Calculated properties

We ran r2SCAN+rVV10 on rock-salt MgO with 1 Zr and 2 Li on Mg sites in a 16-formula-unit supercell (lowest-energy configuration found, relaxed to zero stress, space group Cm) (remark: not checked against measurements) and found that its largest displacement of O from its ideal site is 0.07 Å.
When an ordered monolayer of the phosphonic acid C12H27O3P (R-PO(OH)2 → RPO3H* + H*, R = dodecyl, H* on a surface anion) on bare rutile GeO2(110) (3.74 molecules per nm², 2 per cell) is calculated with rev-vdW-DF2 (remark: this kind of calculation missed its lab check; sensitive to the slab's thickness; such changes were mostly too negative), the change in work function on coating (the step in the vacuum level, with no band bending) is -2.05 eV.
When the band of the bend of OH bonded to In and Zn (the lower in wavenumber of 2 such; one mode per cell) at the reacting site after the step O-H* + O-AlMe2* → (O)2AlMe* + CH4 (earlier: AlMe3 monomer binds at O-H and loses Me as CH4) on amorphous InGaZnO4 with 6.9 OH per nm² (1.2 nm² cell) is calculated with r2SCAN+rVV10 (remark: one small patch, and a learned potential made the glass; noisy force constants; the product may have lower forms; less sure, as it couples to atoms that were held), the share of the named motion in the band is 71 %.
We ran DFT (PBEsol) on B atom adsorption on the (100) surface of Cu (Fm-3m) ((9 -1 1) vicinal without reconstruction, 11.4 Å wide terraces separated by steps running along [011], B–B spacing 7.6 Å parallel to the steps) (remark: the same calculation in r2SCAN+rVV10 missed its lab check; the binding is too near zero to tell its sign) and found that its binding energy to the step (from its best terrace site to its best step site, positive if it gathers at steps) is 0.04 eV, its change in the step energy per length (on moving the B from the terrace to the step) is -5 meV/Å, its log10 of the ratio of its best step site's occupancy to its best terrace site's (dilute Boltzmann estimate at 25 °C) is 0.7, its log10 of the ratio of its best step site's occupancy to its best terrace site's (dilute Boltzmann estimate at 200 °C) is 0.4 and its log10 of the ratio of its best step site's occupancy to its best terrace site's (dilute Boltzmann estimate at 400 °C) is 0.3.
We ran harmonic transition-state theory on rev-vdW-DF2 on the reaction HI* → H* + I* on Si-terminated NbSi2(10-12) precovered with 7.8 F per nm² (1.53 nm² cell) (remark: this method missed its lab check on clean surfaces' barriers; the surface itself rearranges; the layer rearranges into a lower form than its reference; the layer has a lower arrangement that the search missed; the barrier may be too high, as the path starts above the reactants' lowest state; counts from the reactant's rearranged layer; the top may be too high, as its layer is in a higher form than the reactant's) and found that its log10 of the forward rate constant in s⁻¹ (200 °C) is 5.2, its log10 of the forward rate constant in s⁻¹ (300 °C) is 6.6 and its log10 of the forward rate constant in s⁻¹ (400 °C) is 7.5.
When a loss peak (mostly the antisymmetric Si-O stretch of O bonded to two Si) in the infrared difference spectrum (after less before, reacting groups only, field normal to the surface, 20 cm-1 line width) of the step O-SiMe3* + SiH(NMe2)3 → O-SiH(NMe2)2* + SiMe3(NMe2) (earlier: SiMe3(NMe2) binds at O-H and loses NMe2 as HNMe2) on SiO2(101) (α-cristobalite, 4.9 single silanols/nm²) (1.6 nm² surface cell) is calculated with r2SCAN+rVV10 (remark: such values missed their lab check in r2SCAN+rVV10; the product may have lower forms), the harmonic wavenumber is 1084 cm-1.
We ran DFT (r2SCAN) on Cl at an interstitial site in amorphous In-Ga-Zn oxide (In:Ga:Zn = 1:3:6 at. ratio) (averaged over sites) (remark: a learned potential made the glass; not checked against measurements; a lower hop is often missed; one hop doesn't show how mobile it is) and found that its lowest single-hop barrier (charge -1, Cl moves to another place) is 1.35 eV.
We ran DFT (r2SCAN) on an In atom (bonded to 5 O; 2.99 Å from the defect) at an O vacancy (charge +2; the missing O was bonded to 2 In and 2 Zn; nearest metals In at 1.8 Å, Zn at 2.0 Å, Zn at 2.3 Å, In at 3.0 Å and Ga at 3.3 Å) in non-crystalline In–Ga–Zn oxide with [In]:[Ga]:[Zn] = 2:3:1 (remark: not checked against measurements; a learned potential made the glass; without the cell's charged background, about 0.2 eV higher per unit of positive charge; with the core hole its sign may differ) and found that its initial-state In 1s binding-energy shift (relative to its element's mean in the defect-free film) is 0.26 eV and its initial-state In 1s binding-energy shift (relative to the same atom without the defect) is 0.16 eV.
When Cr at an interstitial site in ordered Hf0.5Zr0.5O2 (P-1) (ordered alloy) is calculated with hybrid DFT (HSE06) (remark: a lower state may be missing; this method missed its lab check on levels), the emission width at 300 K (electron capture at charge +3) is 0.78 eV.
We ran HSE06 on r2SCAN geometries on a Zn atom (neighbours O at 1.92, 1.94 and 1.97 Å; nearest metal Zn at 2.75 Å; 1.89 Å from the defect) at an O vacancy with one H 2.7 Å away (charge 0; as H on metal; the missing O was bonded to 1 In and 3 Zn; the metals nearest to the vacant site are Zn at 1.8 Å, Zn at 1.9 Å, Zn at 1.9 Å, In at 2.6 Å and In at 2.9 Å) in amorphous In-Zn oxide (In:Zn = 1:2) (remark: not checked against measurements; a learned potential made the glass; it may ionize in a larger cell; the isotropic part lacks core polarization; this form is never the stable one in HSE06) and found that its isotropic ⁶⁷Zn hyperfine coupling is 127 MHz, its principal ⁶⁷Zn hyperfine value (smallest in size) is 117 MHz, its principal ⁶⁷Zn hyperfine value (middle in size) is 119 MHz and its principal ⁶⁷Zn hyperfine value (largest in size) is 146 MHz.
We ran r2SCAN+rVV10 on an unsupported 6-cation-layer (111) slab cleaved from ferroelectric o-HfO2 (Pca21) (polar axis c, 1 OH⁻ on the positive face and 1 H⁺ on the negative face, with 2 La for Hf and 1 O vacancy per 45 Å² cell, dopants in the outermost cation layer at the positive face) (remark: not checked against measurements) and found that its mean effective coordination number of La is 6.0, its mean bond length of La is 2.402 Å, its mean Bader charge of La is 2.14 e, its shortest distance from La to La is 3.59 Å, its shortest distance from La to O vacancy is 1.56 Å and its mean change in the bond vectors far from the dopants is 0.00 Å.
When t-phase Hf0.75Zr0.25O2 (P42/nmc) with 3.12% Mg (cation-site basis) and 1.56% compensating O vacancies (O-site basis) (zero stress, one Hf23Zr8MgO63 special quasirandom structure (SQS)) is calculated with r2SCAN+rVV10, the mean Born effective charge of Mg is 2.29 e, the mean Born effective charge of Hf is 5.26 e, the mean Born effective charge of Zr is 5.34 e and the mean Born effective charge of O is -2.63 e.
When an N atom (bonded to 1 H at 1.02 Å, 1 Si at 1.71 Å and 1 Ga at 1.89 Å; 3.9 Å from the defect's centre; 1.2 Å into the amorphous Si3N4 from the interface at the metal face (0001) of Al0.25Ga0.75N) at interstitial H (charge -1; 0.9 Å into the amorphous Si3N4 from the interface at the metal face (0001) of Al0.25Ga0.75N) in a stack of Si3N4 on polar Al0.25Ga0.75N surfaces is calculated with HSE06 ΔSCF (remark: atoms' shifts narrowly missed their lab check; one small model of the interface; a bond of the stack has broken), the core-level N 1s binding-energy shift (relative to the same atom without the defect) is -2.95 eV.
When HF attack on a SiF3-OSiH3 cluster representing SiO2 with Si–O bond rupture in aqueous medium (6 extra explicit H2O, [etchant] = 1 M, associative pathway) is calculated with ωB97M-V/SMD//B3LYP-D4 (remark: this method missed its lab check; rough, as its top isn't a saddle), the Gibbs energy barrier at 25 °C (largest rise from the reactants or any minimum reached first) is 31.9 kJ/mol, the log10 of the Eyring rate per bond in s⁻¹ (25 °C, 1 mol/L of etchant) is 7.2 and the log10 of the second-order Eyring rate constant per bond in L mol⁻¹ s⁻¹ (25 °C, dilute limit) is 7.2.
When missing O atom near the interface of amorphous La2O3 with amorphous SiO2 (z = 2.4 Å into a-La2O3 (z = 0 at interface 1), bonding neighbors: 3 La) is calculated with TASK (remark: one site in one model; the glass itself may hold the carrier; not converged with the cell's size; a broken-symmetry spin state; the same calculation in HSE06 missed its lab check), the transition level above valence band of amorphous La2O3 (-1/-2) is 4.31 eV.
When the reaction MoOI2* → MoI2* + O* on Mo/Si-terminated tetragonal MoSi2(110) is calculated with harmonic transition-state theory on rev-vdW-DF2 (remark: this method missed its lab check on barriers), the log10 of the forward rate constant in s⁻¹ (200 °C) is 2.1, the log10 of the forward rate constant in s⁻¹ (300 °C) is 4.0, the log10 of the forward rate constant in s⁻¹ (400 °C) is 5.4 and the log10 of the backward rate constant in s⁻¹ (300 °C, per site at unit coverages) is 7.5.
When Au migration by the vacancy mechanism in W (Pm-3n) (on W's site, paired with a vacancy of W) is calculated with optB86b-vdW on r2SCAN geometries (remark: the same calculation in r2SCAN missed its lab check on differences between solutes), the activation energy of diffusion with equilibrium vacancies is 6.40 eV and the activation energy of diffusion at a fixed vacancy concentration is 2.79 eV.
We ran r2SCAN+rVV10//rev-vdW-DF2 on Co(Me-amd)2 adsorbed on Si-terminated CoSi2(111) precovered with 2.0 Me-amd per nm² (1.49 nm² cell, Me-amd: N,N'-dimethylacetamidinate) (remark: the same calculation in rev-vdW-DF2 missed its lab check on clean surfaces; the layer rearranges into a higher form than its reference, and a lower one may exist; may be bound too weakly, as this method favours another spin) and found that its adsorption energy (negative if bound) is -2.14 eV and its change in adsorption energy from the clean surface (positive if weaker) is 2.07 eV.
We ran DFT (PBEsol) on the square-microfaceted, densely packed step (type A) on the (111) surface, terminated by Ti atoms, of TiN (Fm-3m) (for the 3-coordinate N atom (2.53 Å bond cutoff), (113) vicinal model, 4.3 Å terrace width, non-reconstructed one-layer step, energetically preferred edge termination in PBEsol halfway between the chemical potential limits, 3-coordinate N as its lowest-coordinated atom, nitrogen surplus of 1.3 atoms per edge repeat referenced to crystal and terraces) and found that its outward displacement from the bulk site (normal to the vicinal surface) is -0.19 Å and its mean change in its bond lengths from the bulk is -8.8 %.
When a Si vacancy near the interface of HfSiO4 on Si(001) (4.6 Å into the Si from interface 1, the upper (001) face of Si against HfSiO4, at a site bonded to 4 Si) is calculated with HISS (remark: one site in one model; shallow levels aren't counted; a nearby site is lower; a lower state of another sort isn't counted), the stable charge with the Fermi level at the VBM of Si is 1 e and the stable charge with the Fermi level at the CBM of Si is -2 e.
We ran RPBE on r2SCAN geometries on Sb substituting for Ti in amorphous TiN (averaged over sites) (remark: not checked against measurements; a learned potential made the glass; only 1 site gave a value; sites were chosen for an easy hop of the host's atom) and found that its binding energy to a neighbouring Ti vacancy (positive if they attract) is 0.76 eV and its activation energy of the vacancy hop relative to Ti's own (barrier difference less binding) is -1.30 eV.
When the OH⁺ + Mn(CO)3 + 2e⁻ fragmentation channel of gas-phase Mn(OH)(CO)3 under electron impact is calculated with CCSD(T)//ωB97X-D3(BJ) (remark: not checked against measurements; some of this molecule's thresholds have a large triples correction; spin-contaminated), the thermochemical threshold energy at 0 K is 17.69 eV.
We ran TASK on a Si vacancy near the interface between SiO2 and relaxed Si0.75Ge0.25(001) (1.2 Å into the Si0.75Ge0.25 from interface 1, at a site bonded to 1 Ge + 1 O + 2 Si) (remark: one site in one model; includes a wider rearrangement of the stack; its rebonding leaves an atom further out short of a bond; not converged with the cell's size; the same calculation in HSE06 missed its lab check) and found that its effective correlation energy U (charge -1) is 0.43 eV.
We ran hybrid DFT (HSE06) on defect complex of an oxygen vacancy and an added sulfur atom near the a-SiO2/a-InGaZnO4 heterointerface (depth in a-InGaZnO4 = 0.7 Å, relative to interface 2) (remark: one site in one model; one charge is only metastable; the glass itself may hold the carrier; this method missed its lab check) and found that its transition level above valence band of amorphous InGaZnO4 (+2/+1) is 2.64 eV.
We ran spin-polarized r2SCAN+rVV10 on geometries relaxed without spin on a shorted capacitor of polar (Pca21) Hf0.5Zr0.5O2 (001) between O-ended RuO2(100) electrodes (8 cation planes thick, ordered alloy, rutile RuO2 strained to fit the film, abrupt single-domain model, polarization counted from cubic fluorite, with 1/2 O added and 1/2 H added for each outermost cation at its top interface, at the top electrode) (remark: the same calculation in r2SCAN+rVV10 missed its lab check; sensitive to spin; includes any change in the interface's bonding) and found that its change in the electron barrier on polarization switching (pointing away from the electrode minus toward it) is -0.04 eV.
When Pt on the Mg site in MgO (net magnetization 2 μB (q = 0), 1 μB (q = -1)) is calculated with DD-r2SCAN (remark: such values missed their lab check), the emission width at 0 K (electron capture at charge 0) is 0.70 eV and the emission width at 0 K (hole capture at charge -1) is 0.71 eV.
We ran DFT (r2SCAN) on polar orthorhombic (Pca21) ZrO2 with Ce on 6.25% of the cation sites ((111) film at +1% biaxial strain, one quasi-random Zr30Ce2O64 cell, uniform polarization reversal through the tetragonal structure) (remark: not checked against measurements) and found that its switching barrier is 27.7 meV per formula unit, its energy of the reversed state relative to the start, with the dopants left in place is 0.2 meV per formula unit and its spontaneous polarization (half the charge switched along c) is 46.0 μC/cm².
When a polar orthorhombic Hf0.5Zr0.5O2(001) thin film (space group Pca2_1) with silicon-terminated CoSi2(001) top and bottom electrodes shorted together (8 cation planes thick, ordered alloy, fluorite-type CoSi2 strained to fit the film, abrupt single-domain model, polarization counted from cubic fluorite, with 1/2 O removed and 1/2 N added for each outermost cation at its top interface, polarized away from the top interface) is calculated with r2SCAN+rVV10 (remark: not checked against measurements; the electrode is strained by up to 5.1%; includes any change in the interface's reconstruction), the energy change from the stoichiometric interface (relative to O2 and N2 at 0 K, uncorrected) is 3.09 eV per O replaced.
When Ge on Al's site next to Si on Al's site in alpha-Al2O3 (R-3c) (charge -1, spin 1/2, about C3 symmetry, nucleus: O with 4 Al at 1.87 to 1.99 Å, 2.81 Å from the atom with the most spin, mean of 3 alike) is calculated with hybrid DFT (HSE06) (remark: this charge is never the stable one), the isotropic ¹⁷O hyperfine coupling a is -55.1 MHz, the axial ¹⁷O hyperfine coupling b (A∥ = a + 2b) is -5.77 MHz, the quadrupole coupling eQVzz/h of ¹⁷O is 2.45 MHz, the field-gradient asymmetry η is 0.40, the net spin on the atom (in its Voronoi cell) is 0.052 electrons and the net s spin on the atom (in its PAW sphere) is 0.006 electrons.
When a Ga-on-As antisite defect neighboring H at an interstitial site in GaAs (charge 0, spin 1/2, about Cs symmetry, nucleus: As with 4 Ga at 2.44 to 2.47 Å, 3.95 Å from the atom with the most spin, mean of 2 alike) is calculated with hybrid DFT (HSE06) (remark: rough, as it's sensitive to the k-mesh), the quadrupole coupling eQVzz/h of ⁷⁵As is -7.34 MHz and the field-gradient asymmetry η is 0.43.
When Sn_5/β-Si3N4(10-10), NH2 density 4.5 nm⁻², NH density 4.5 nm⁻² (without surface reaction) is calculated with rev-vdW-DF2 (remark: the same calculation in r2SCAN+rVV10 missed its lab check), the energy of the heaped or upright form less the flat-lying form is -1.13 eV.
When an O atom (bonded to 4 In; 2.98 Å from the defect) at interstitial H (charge -1; as H on metal; nearest metals In at 1.9 Å, In at 2.0 Å, Zn at 2.9 Å, In at 3.1 Å and In at 3.1 Å) in amorphous In-Zn oxide (In:Zn = 2:1) is calculated with DFT (r2SCAN) (remark: such values missed their lab check; a learned potential made the glass; usually not the lowest form at this charge; the sign means little, as η is near 1), the quadrupole coupling C_Q of ¹⁷O is 1.77 MHz and the field-gradient asymmetry η is 0.94.